Relaxed structures from a DFT study of Mn at the coincidence interface of Rh(111) with N-terminated TiN(111)

They can include metastable forms and reference structures, such as a clean host or a free molecule. Learned potentials proposed many of the starting structures, and made any amorphous part.

A periodic cell (MnN52Rh95Ti39, net moment 2.9 μB), relaxed in r2SCAN with the first 42 atoms held:
187
Lattice="10.7495 0 0 -5.3747 9.3093 0 -5.3747 3.1031 21.6533" pbc="T T T"
Ti 5.374 3.112 17.783
Ti -2.484 3.81 17.783
Ti 0.38 4.551 17.793
Ti 3.301 5.223 17.793
Ti -4.519 5.936 17.786
Ti -1.626 6.723 17.834
Ti 1.259 7.416 17.793
Ti -6.606 8.067 17.834
Ti -0.823 9.596 17.786
Ti -8.7 10.267 17.783
Ti -5.842 10.967 17.786
Ti -2.952 11.709 17.834
Ti -3.728 8.833 17.927
N 0.761 2.892 18.72
N 3.7 3.566 18.724
N -1.254 5.034 18.724
N 1.647 5.73 18.673
N -6.202 6.382 18.72
N -0.368 7.916 18.72
N 2.494 8.59 18.724
N -3.282 7.118 18.843
N -5.437 9.304 18.843
N -2.466 10.077 18.843
N -4.146 4.289 18.853
N 0.416 10.743 18.853
N -7.455 11.467 18.853
Rh -2.357 3.338 20.601
Rh 0.396 3.372 20.629
Rh 3.08 3.438 20.626
Rh -5.03 3.458 20.601
Rh -1.055 5.634 20.626
Rh -6.436 5.826 20.629
Rh -3.788 5.757 20.551
Rh -2.447 7.959 20.623
Rh 0.23 7.992 20.629
Rh -7.835 8.117 20.626
Rh -5.126 8.16 20.623
Rh -1.035 10.319 20.551
Rh -9.172 10.393 20.601
Rh -6.362 10.422 20.551
Rh -3.612 10.38 20.623
Rh 1.647 5.73 20.652
Rh 2.989 1.822 1.139
Rh 0.304 1.856 1.14
Rh 1.628 4.158 1.143
Rh -2.382 6.527 1.138
Rh 0.322 6.542 1.135
Rh 3.037 6.478 1.134
Rh 5.693 6.485 1.139
Rh -1.013 8.838 1.139
Rh 4.378 8.828 1.137
Rh 5.7 1.841 1.159
Rh 8.382 1.854 1.16
Rh 4.334 4.137 1.154
Rh -1.046 4.205 1.158
Rh 7.031 4.171 1.159
Rh -3.714 8.83 1.16
Rh 1.7 8.836 1.155
Rh -1.013 1.063 3.333
Rh 1.673 1.067 3.33
Rh 4.358 1.068 3.335
Rh -2.354 3.401 3.342
Rh 0.333 3.397 3.336
Rh 3.016 3.395 3.345
Rh 5.704 3.398 3.341
Rh -3.696 5.729 3.336
Rh -1.01 5.732 3.344
Rh 1.675 5.728 3.337
Rh 4.36 5.726 3.328
Rh -5.042 8.05 3.33
Rh 0.33 8.049 3.328
Rh 3.022 8.045 3.338
Rh -2.357 8.054 3.33
Rh 7.049 1.064 3.35
Rh -1.003 2.614 5.518
Rh 1.682 2.613 5.532
Rh 4.372 2.618 5.527
Rh 7.059 2.614 5.545
Rh -2.35 4.942 5.541
Rh 0.34 4.943 5.527
Rh 3.036 4.941 5.526
Rh 5.723 4.942 5.527
Rh -3.687 7.274 5.538
Rh -1.002 7.28 5.536
Rh 1.682 7.274 5.517
Rh 4.375 7.274 5.533
Rh -5.033 9.598 5.537
Rh -2.343 9.603 5.542
Rh 0.342 9.61 5.537
Rh 3.026 9.606 5.541
Rh 0.372 1.816 7.724
Rh 8.417 1.805 7.74
Rh 3.062 1.856 7.736
Rh -0.967 4.135 7.713
Rh -3.64 4.18 7.736
Rh 1.707 4.168 7.709
Rh 4.407 4.192 7.713
Rh -5.011 6.513 7.726
Rh -2.322 6.49 7.729
Rh 0.35 6.493 7.71
Rh 3.028 6.499 7.708
Rh -3.676 8.825 7.708
Rh -1.011 8.834 7.741
Rh 1.657 8.828 7.729
Rh 4.368 8.809 7.718
Rh 5.727 1.853 7.769
Rh -2.261 3.291 9.889
Rh 0.433 3.328 9.886
Rh 3.126 3.445 9.883
Rh 5.823 3.486 9.914
Rh -0.969 5.627 9.893
Rh 1.694 5.716 9.865
Rh 4.398 5.795 9.896
Rh -2.369 8.002 9.917
Rh 0.255 8.009 9.899
Rh -5.039 8.092 9.914
Rh 2.969 8.053 9.874
Rh -6.362 10.312 9.934
Rh -3.581 10.365 9.92
Rh -3.622 5.703 9.961
Rh -0.915 10.448 9.992
Mn 1.692 10.348 10.06
N -2.111 2.15 11.661
N -4.197 4.346 11.694
N -3.329 7.175 11.658
N -5.402 9.306 11.662
N -2.525 10.019 11.69
N 0.362 10.708 11.683
N 0.772 2.876 11.8
N 3.643 3.554 11.81
N -1.279 5.073 11.791
N 1.631 5.739 11.841
N 4.527 6.438 11.789
N -0.431 7.89 11.792
N 2.469 8.611 11.757
Ti 4.088 1.867 12.725
Ti 6.976 2.651 12.656
Ti -0.893 3.383 12.669
Ti 2.01 4.053 12.726
Ti 4.892 4.754 12.696
Ti -2.959 5.524 12.74
Ti -0.03 6.231 12.726
Ti 2.887 6.939 12.711
Ti -4.991 7.657 12.736
Ti -2.107 8.346 12.74
Ti 0.82 9.056 12.719
Ti -7.026 9.811 12.715
Ti -4.16 10.508 12.729
N 5.35 3.106 14.032
N -2.514 3.821 14.022
N 2.04 10.278 14.03
N -5.816 10.976 14.048
N 2.448 2.381 14.069
N 0.38 4.536 14.078
N 3.283 5.26 14.08
N -4.568 5.983 14.056
N -1.686 6.696 14.067
N 1.217 7.409 14.079
N -6.633 8.127 14.054
N -3.748 8.836 14.06
N -0.863 9.557 14.058
Ti -4.159 4.29 15.242
Ti 0.406 10.75 15.241
Ti -7.476 11.472 15.234
Ti 0.783 2.853 15.259
Ti 3.707 3.557 15.258
Ti -1.289 5.023 15.254
Ti 1.635 5.739 15.255
Ti -6.2 6.441 15.259
Ti -3.325 7.181 15.291
Ti -0.441 7.904 15.267
Ti 2.481 8.621 15.255
Ti -5.388 9.3 15.283
Ti -2.519 10.024 15.286
N 2.045 4.057 16.431
N -0.02 6.213 16.434
N 2.882 6.927 16.432
N -3.738 2.63 16.463
N -0.855 3.341 16.453
N 4.951 4.771 16.453
N -2.915 5.486 16.467
N -4.971 7.647 16.497
N -2.093 8.362 16.5
N 0.812 9.085 16.454
N -7.049 9.799 16.465
N -4.153 10.498 16.495
N -1.251 11.223 16.467

A periodic cell (MnN52Rh95Ti39, net moment 2.8 μB), relaxed in r2SCAN with the first 42 atoms held:
187
Lattice="10.7495 0 0 -5.3747 9.3093 0 -5.3747 3.1031 21.6533" pbc="T T T"
Ti 5.374 3.112 17.783
Ti -2.484 3.81 17.783
Ti 0.38 4.551 17.793
Ti 3.301 5.223 17.793
Ti -4.519 5.936 17.786
Ti -1.626 6.723 17.834
Ti 1.259 7.416 17.793
Ti -6.606 8.067 17.834
Ti -0.823 9.596 17.786
Ti -8.7 10.267 17.783
Ti -5.842 10.967 17.786
Ti -2.952 11.709 17.834
Ti -3.728 8.833 17.927
N 0.761 2.892 18.72
N 3.7 3.566 18.724
N -1.254 5.034 18.724
N 1.647 5.73 18.673
N -6.202 6.382 18.72
N -0.368 7.916 18.72
N 2.494 8.59 18.724
N -3.282 7.118 18.843
N -5.437 9.304 18.843
N -2.466 10.077 18.843
N -4.146 4.289 18.853
N 0.416 10.743 18.853
N -7.455 11.467 18.853
Rh -2.357 3.338 20.601
Rh 0.396 3.372 20.629
Rh 3.08 3.438 20.626
Rh -5.03 3.458 20.601
Rh -1.055 5.634 20.626
Rh -6.436 5.826 20.629
Rh -3.788 5.757 20.551
Rh -2.447 7.959 20.623
Rh 0.23 7.992 20.629
Rh -7.835 8.117 20.626
Rh -5.126 8.16 20.623
Rh -1.035 10.319 20.551
Rh -9.172 10.393 20.601
Rh -6.362 10.422 20.551
Rh -3.612 10.38 20.623
Rh 1.647 5.73 20.652
Rh 2.973 1.824 1.137
Rh 0.286 1.857 1.139
Rh 1.607 4.159 1.135
Rh -2.399 6.528 1.137
Rh 0.304 6.544 1.131
Rh 3.021 6.479 1.132
Rh 5.677 6.486 1.138
Rh -1.029 8.84 1.138
Rh 4.362 8.829 1.137
Rh 5.683 1.844 1.158
Rh 8.366 1.856 1.16
Rh 4.318 4.139 1.154
Rh -1.066 4.207 1.16
Rh 7.014 4.172 1.16
Rh -3.73 8.832 1.158
Rh 1.685 8.837 1.154
Rh -1.042 1.063 3.337
Rh 1.643 1.07 3.326
Rh 4.326 1.073 3.338
Rh 7.018 1.065 3.342
Rh 0.305 3.399 3.333
Rh 2.981 3.402 3.337
Rh 5.67 3.402 3.339
Rh -3.725 5.733 3.334
Rh -1.038 5.733 3.342
Rh 1.645 5.729 3.329
Rh 4.329 5.73 3.327
Rh 2.991 8.047 3.341
Rh -5.072 8.053 3.329
Rh -2.386 8.058 3.326
Rh 0.302 8.05 3.324
Rh -2.385 3.4 3.35
Rh -1.048 2.615 5.527
Rh 1.635 2.62 5.52
Rh 4.333 2.62 5.535
Rh 7.021 2.625 5.529
Rh -2.39 4.947 5.538
Rh 0.296 4.944 5.523
Rh 2.992 4.947 5.522
Rh 5.683 4.949 5.522
Rh -3.727 7.28 5.537
Rh -1.045 7.277 5.52
Rh 1.641 7.283 5.522
Rh 4.337 7.277 5.532
Rh -5.073 9.603 5.54
Rh -2.386 9.606 5.538
Rh 0.293 9.612 5.527
Rh 2.985 9.609 5.543
Rh 0.319 1.818 7.734
Rh 8.35 1.803 7.742
Rh 2.994 1.862 7.728
Rh 5.641 1.874 7.733
Rh -1.019 4.136 7.715
Rh -3.693 4.187 7.729
Rh 1.652 4.171 7.706
Rh 4.345 4.209 7.707
Rh -2.369 6.493 7.722
Rh 0.295 6.494 7.702
Rh 2.979 6.508 7.707
Rh 5.693 6.53 7.726
Rh -3.724 8.832 7.708
Rh -1.072 8.842 7.742
Rh 1.596 8.83 7.715
Rh 4.316 8.823 7.729
Rh -2.347 3.288 9.899
Rh 0.385 3.333 9.89
Rh 3.08 3.46 9.876
Rh 5.73 3.51 9.884
Rh -1.028 5.626 9.888
Rh -3.675 5.691 9.947
Rh 1.644 5.721 9.868
Rh 4.348 5.822 9.893
Rh -2.438 7.976 9.914
Rh 0.209 7.996 9.882
Rh -5.102 8.121 9.917
Rh 2.891 8.088 9.887
Rh -3.639 10.366 9.923
Rh 1.47 10.381 9.917
Rh -6.474 10.344 9.963
Mn -1.078 10.379 10.055
N -2.023 2.157 11.677
N -4.172 4.339 11.684
N -3.309 7.181 11.677
N -5.372 9.304 11.667
N -2.484 10.049 11.678
N 0.357 10.713 11.685
N 0.8 2.871 11.794
N 3.671 3.531 11.797
N -1.254 5.081 11.798
N 1.646 5.734 11.845
N 4.545 6.429 11.793
N -0.407 7.907 11.792
N 2.528 8.579 11.794
Ti 7.019 2.63 12.591
Ti -0.851 3.396 12.686
Ti 2.039 4.046 12.718
Ti 4.917 4.74 12.679
Ti -2.936 5.531 12.734
Ti -0.008 6.242 12.727
Ti 2.91 6.919 12.726
Ti -4.972 7.653 12.735
Ti -2.079 8.355 12.735
Ti 0.866 9.07 12.681
Ti -6.989 9.806 12.734
Ti -4.128 10.504 12.729
Ti 4.114 1.877 12.803
N 5.377 3.105 14.028
N -2.495 3.818 14.02
N 2.06 10.278 14.022
N 2.465 2.38 14.074
N 0.401 4.54 14.082
N 3.303 5.25 14.082
N -4.549 5.979 14.054
N -1.671 6.698 14.066
N 1.235 7.41 14.081
N -6.609 8.123 14.066
N -3.728 8.837 14.062
N -0.841 9.548 14.065
N -5.793 10.976 14.056
Ti -4.15 4.281 15.228
Ti 0.427 10.747 15.241
Ti -7.459 11.474 15.234
Ti 0.803 2.849 15.256
Ti 3.718 3.561 15.267
Ti -1.274 5.026 15.259
Ti 1.646 5.732 15.258
Ti -6.183 6.438 15.259
Ti -3.31 7.178 15.292
Ti -0.425 7.911 15.259
Ti 2.496 8.612 15.259
Ti -5.372 9.298 15.289
Ti -2.507 10.023 15.297
N 2.056 4.058 16.435
N -0.01 6.212 16.433
N 2.892 6.926 16.433
N -3.726 2.629 16.462
N -0.847 3.341 16.451
N 4.963 4.769 16.454
N -2.906 5.485 16.465
N -4.962 7.645 16.499
N -2.083 8.36 16.501
N 0.824 9.084 16.455
N -7.04 9.799 16.464
N -4.143 10.495 16.5
N -1.239 11.221 16.469

A periodic cell (MnN52Rh95Ti39, net moment 2.9 μB), relaxed in r2SCAN with the first 42 atoms held:
187
Lattice="10.7495 0 0 -5.3747 9.3093 0 -5.3747 3.1031 21.6533" pbc="T T T"
Ti 5.374 3.112 17.783
Ti -2.484 3.81 17.783
Ti 0.38 4.551 17.793
Ti 3.301 5.223 17.793
Ti -4.519 5.936 17.786
Ti -1.626 6.723 17.834
Ti 1.259 7.416 17.793
Ti -6.606 8.067 17.834
Ti -0.823 9.596 17.786
Ti -8.7 10.267 17.783
Ti -5.842 10.967 17.786
Ti -2.952 11.709 17.834
Ti -3.728 8.833 17.927
N 0.761 2.892 18.72
N 3.7 3.566 18.724
N -1.254 5.034 18.724
N 1.647 5.73 18.673
N -6.202 6.382 18.72
N -0.368 7.916 18.72
N 2.494 8.59 18.724
N -3.282 7.118 18.843
N -5.437 9.304 18.843
N -2.466 10.077 18.843
N -4.146 4.289 18.853
N 0.416 10.743 18.853
N -7.455 11.467 18.853
Rh -2.357 3.338 20.601
Rh 0.396 3.372 20.629
Rh 3.08 3.438 20.626
Rh -5.03 3.458 20.601
Rh -1.055 5.634 20.626
Rh -6.436 5.826 20.629
Rh -3.788 5.757 20.551
Rh -2.447 7.959 20.623
Rh 0.23 7.992 20.629
Rh -7.835 8.117 20.626
Rh -5.126 8.16 20.623
Rh -1.035 10.319 20.551
Rh -9.172 10.393 20.601
Rh -6.362 10.422 20.551
Rh -3.612 10.38 20.623
Rh 1.647 5.73 20.652
Rh 0.291 1.849 1.138
Rh 2.978 1.817 1.139
Rh 1.614 4.151 1.134
Rh -2.395 6.522 1.138
Rh 0.309 6.537 1.132
Rh 3.026 6.471 1.133
Rh 5.682 6.48 1.138
Rh -1.024 8.833 1.139
Rh 4.367 8.821 1.138
Rh 5.688 1.834 1.166
Rh 8.369 1.848 1.161
Rh 4.325 4.129 1.157
Rh -1.062 4.199 1.155
Rh 7.018 4.165 1.161
Rh -3.726 8.825 1.16
Rh 1.689 8.829 1.155
Rh -1.031 1.053 3.334
Rh 1.648 1.058 3.33
Rh 4.333 1.06 3.339
Rh 7.033 1.052 3.349
Rh -2.372 3.391 3.345
Rh 0.312 3.389 3.33
Rh 2.987 3.388 3.343
Rh -3.717 5.72 3.334
Rh -1.03 5.72 3.341
Rh 1.652 5.714 3.33
Rh 4.336 5.716 3.326
Rh -5.064 8.04 3.334
Rh -2.378 8.043 3.327
Rh 0.309 8.036 3.325
Rh 3.001 8.032 3.339
Rh 5.68 3.39 3.351
Rh -1.037 2.591 5.53
Rh 1.65 2.595 5.534
Rh 4.344 2.599 5.54
Rh 7.029 2.601 5.538
Rh -2.38 4.927 5.538
Rh 0.307 4.927 5.523
Rh 3.004 4.93 5.524
Rh 5.692 4.927 5.521
Rh -3.719 7.261 5.539
Rh -1.035 7.268 5.529
Rh 1.655 7.267 5.523
Rh 4.35 7.26 5.536
Rh -5.064 9.577 5.546
Rh -2.374 9.589 5.527
Rh 0.309 9.594 5.527
Rh 2.996 9.59 5.534
Rh 0.328 1.787 7.733
Rh 2.994 1.835 7.729
Rh 5.66 1.843 7.738
Rh 8.387 1.768 7.748
Rh -1.01 4.114 7.715
Rh -3.675 4.154 7.731
Rh 1.662 4.152 7.708
Rh 4.359 4.187 7.712
Rh -2.367 6.465 7.723
Rh 0.308 6.472 7.705
Rh 2.997 6.483 7.705
Rh 5.706 6.489 7.721
Rh -3.727 8.791 7.728
Rh -1.068 8.805 7.727
Rh 1.622 8.798 7.71
Rh 4.35 8.782 7.756
Rh -2.304 3.245 9.915
Rh 0.387 3.31 9.891
Rh 3.068 3.435 9.89
Rh 5.751 3.459 9.884
Rh -1.011 5.603 9.885
Rh 1.656 5.699 9.865
Rh 4.355 5.793 9.878
Rh -2.405 7.965 9.9
Rh 0.227 7.995 9.895
Rh 2.888 8.048 9.889
Rh -3.65 10.336 9.926
Rh 1.548 10.35 9.898
Rh -3.648 5.645 9.959
Mn -5.054 8.016 10.043
Rh -6.404 10.259 9.982
Rh -1.041 10.42 9.956
N -3.373 7.21 11.64
N -2.032 2.181 11.702
N -4.179 4.366 11.666
N -5.389 9.316 11.68
N -2.508 10.043 11.675
N 0.382 10.711 11.678
N 0.791 2.885 11.803
N 3.66 3.566 11.798
N -1.263 5.095 11.8
N 1.647 5.746 11.843
N 4.579 6.489 11.766
N -0.418 7.907 11.791
N 2.526 8.59 11.789
Ti 7.011 2.652 12.602
Ti 4.112 1.882 12.725
Ti -0.86 3.414 12.693
Ti 2.031 4.06 12.725
Ti 4.912 4.774 12.672
Ti -2.946 5.549 12.723
Ti -0.01 6.253 12.724
Ti 2.918 6.932 12.712
Ti -2.093 8.363 12.728
Ti 0.859 9.077 12.685
Ti -7.003 9.829 12.735
Ti -4.144 10.52 12.733
Ti -4.974 7.671 12.827
N 5.37 3.118 14.016
N -2.502 3.834 14.022
N -0.848 9.564 14.05
N 2.053 10.288 14.022
N 2.466 2.392 14.067
N 0.397 4.55 14.085
N 3.305 5.267 14.075
N -4.554 5.988 14.057
N -1.679 6.709 14.06
N 1.231 7.418 14.079
N -6.622 8.136 14.075
N -3.729 8.854 14.068
N -5.796 10.987 14.062
Ti -4.154 4.304 15.224
Ti 0.418 10.758 15.23
Ti -7.47 11.487 15.237
Ti 0.796 2.864 15.265
Ti 3.717 3.565 15.255
Ti -1.278 5.039 15.256
Ti 1.644 5.744 15.255
Ti -6.191 6.444 15.268
Ti -3.31 7.192 15.297
Ti -0.429 7.916 15.258
Ti 2.495 8.621 15.252
Ti -5.375 9.313 15.299
Ti -2.51 10.031 15.283
N 2.055 4.063 16.432
N -0.012 6.22 16.432
N 2.888 6.932 16.435
N -3.732 2.635 16.457
N -0.85 3.349 16.452
N 4.96 4.772 16.454
N -2.908 5.491 16.466
N -4.963 7.653 16.503
N -2.082 8.368 16.5
N 0.818 9.093 16.45
N -7.046 9.807 16.466
N -4.145 10.505 16.5
N -1.24 11.228 16.463

A periodic cell (MnN52Rh95Ti39, net moment 2.2 μB), relaxed in r2SCAN with the first 42 atoms held:
187
Lattice="10.7495 0 0 -5.3747 9.3093 0 -5.3747 3.1031 21.6533" pbc="T T T"
Ti 5.374 3.112 17.783
Ti -2.484 3.81 17.783
Ti 0.38 4.551 17.793
Ti 3.301 5.223 17.793
Ti -4.519 5.936 17.786
Ti -1.626 6.723 17.834
Ti 1.259 7.416 17.793
Ti -6.606 8.067 17.834
Ti -0.823 9.596 17.786
Ti -8.7 10.267 17.783
Ti -5.842 10.967 17.786
Ti -2.952 11.709 17.834
Ti -3.728 8.833 17.927
N 0.761 2.892 18.72
N 3.7 3.566 18.724
N -1.254 5.034 18.724
N 1.647 5.73 18.673
N -6.202 6.382 18.72
N -0.368 7.916 18.72
N 2.494 8.59 18.724
N -3.282 7.118 18.843
N -5.437 9.304 18.843
N -2.466 10.077 18.843
N -4.146 4.289 18.853
N 0.416 10.743 18.853
N -7.455 11.467 18.853
Rh -2.357 3.338 20.601
Rh 0.396 3.372 20.629
Rh 3.08 3.438 20.626
Rh -5.03 3.458 20.601
Rh -1.055 5.634 20.626
Rh -6.436 5.826 20.629
Rh -3.788 5.757 20.551
Rh -2.447 7.959 20.623
Rh 0.23 7.992 20.629
Rh -7.835 8.117 20.626
Rh -5.126 8.16 20.623
Rh -1.035 10.319 20.551
Rh -9.172 10.393 20.601
Rh -6.362 10.422 20.551
Rh -3.612 10.38 20.623
Rh 1.647 5.73 20.652
Rh 2.973 1.826 1.139
Rh 0.288 1.858 1.139
Rh 1.608 4.162 1.133
Rh -2.4 6.532 1.139
Rh 0.306 6.546 1.133
Rh 3.022 6.481 1.133
Rh 5.677 6.49 1.139
Rh -1.029 8.842 1.14
Rh 4.363 8.831 1.139
Rh 5.683 1.846 1.16
Rh 8.367 1.857 1.16
Rh 4.319 4.14 1.156
Rh -1.066 4.209 1.155
Rh 7.014 4.175 1.16
Rh -3.73 8.834 1.168
Rh 1.685 8.839 1.155
Rh -1.041 1.07 3.337
Rh 1.644 1.077 3.335
Rh 4.328 1.078 3.336
Rh 7.021 1.071 3.346
Rh -2.381 3.408 3.345
Rh 0.305 3.407 3.328
Rh 2.982 3.406 3.341
Rh 5.671 3.405 3.345
Rh -3.724 5.734 3.336
Rh -1.037 5.736 3.34
Rh 1.646 5.731 3.334
Rh 4.329 5.732 3.327
Rh -5.073 8.056 3.335
Rh -2.383 8.059 3.335
Rh 0.303 8.053 3.327
Rh 2.991 8.051 3.341
Rh -1.046 2.621 5.528
Rh 1.64 2.618 5.523
Rh 4.334 2.627 5.542
Rh 7.02 2.627 5.539
Rh -2.388 4.953 5.542
Rh 0.3 4.952 5.527
Rh 2.991 4.954 5.527
Rh 5.683 4.954 5.528
Rh -3.727 7.283 5.542
Rh -1.048 7.29 5.522
Rh 1.644 7.285 5.527
Rh 4.342 7.284 5.523
Rh -5.074 9.607 5.542
Rh -2.388 9.611 5.541
Rh 0.298 9.616 5.529
Rh 2.988 9.612 5.543
Rh 0.317 1.829 7.728
Rh 8.361 1.81 7.738
Rh 2.984 1.874 7.73
Rh 5.64 1.876 7.738
Rh -3.692 4.199 7.738
Rh -1.013 4.15 7.716
Rh 1.65 4.192 7.717
Rh 4.342 4.222 7.715
Rh -2.366 6.5 7.73
Rh 0.307 6.497 7.717
Rh 2.975 6.506 7.717
Rh 5.689 6.533 7.728
Rh -3.729 8.834 7.715
Rh -1.071 8.833 7.728
Rh 1.604 8.823 7.716
Rh 4.315 8.82 7.73
Rh -2.329 3.299 9.899
Rh 0.374 3.347 9.888
Rh 3.062 3.481 9.888
Rh 5.737 3.506 9.897
Rh -1.011 5.629 9.888
Mn 1.646 5.731 9.936
Rh 4.344 5.823 9.889
Rh -2.425 7.999 9.92
Rh 0.214 8.023 9.889
Rh -5.109 8.123 9.92
Rh 2.883 8.084 9.889
Rh -3.66 10.384 9.92
Rh 1.524 10.389 9.901
Rh -3.669 5.706 9.976
Rh -6.469 10.347 9.972
Rh -1.054 10.449 9.971
N -2.02 2.158 11.68
N -4.175 4.343 11.679
N -3.312 7.173 11.667
N -5.376 9.304 11.668
N -2.496 10.026 11.667
N 0.387 10.694 11.681
N 0.799 2.871 11.793
N 3.662 3.546 11.8
N -1.253 5.079 11.8
N 1.646 5.731 11.831
N 4.546 6.428 11.794
N -0.406 7.895 11.794
N 2.531 8.569 11.801
Ti 7.022 2.628 12.596
Ti 4.116 1.865 12.734
Ti -0.849 3.394 12.687
Ti 2.036 4.041 12.725
Ti 4.919 4.739 12.686
Ti -2.936 5.524 12.737
Ti -0.012 6.239 12.727
Ti 2.914 6.914 12.726
Ti -4.972 7.65 12.738
Ti -2.082 8.349 12.738
Ti 0.869 9.062 12.688
Ti -6.991 9.804 12.736
Ti -4.133 10.503 12.736
N 5.375 3.102 14.022
N -2.495 3.817 14.022
N 2.061 10.275 14.023
N 2.47 2.378 14.066
N 0.402 4.537 14.083
N 3.303 5.25 14.083
N -4.55 5.977 14.055
N -1.669 6.694 14.066
N 1.235 7.405 14.083
N -6.61 8.12 14.067
N -3.728 8.834 14.059
N -0.843 9.551 14.055
N -5.79 10.973 14.055
Ti -4.147 4.282 15.232
Ti 0.423 10.747 15.232
Ti -7.461 11.473 15.232
Ti 0.798 2.848 15.262
Ti 3.718 3.554 15.259
Ti -1.274 5.026 15.259
Ti 1.647 5.73 15.257
Ti -6.183 6.436 15.262
Ti -3.309 7.18 15.288
Ti -0.425 7.907 15.262
Ti 2.495 8.613 15.259
Ti -5.37 9.296 15.288
Ti -2.505 10.024 15.288
N 2.058 4.055 16.434
N -0.01 6.212 16.434
N 2.892 6.925 16.434
N -3.728 2.627 16.459
N -0.847 3.341 16.452
N 4.963 4.767 16.453
N -2.907 5.484 16.465
N -4.96 7.644 16.499
N -2.082 8.36 16.499
N 0.823 9.084 16.452
N -7.04 9.797 16.465
N -4.142 10.495 16.499
N -1.238 11.22 16.465
